First-principles data

Within PBE, Al₃In₂ScN₆ (space group Cm, no. 8) is found to have a formation energy from the elements of -0.8 eV atom⁻¹.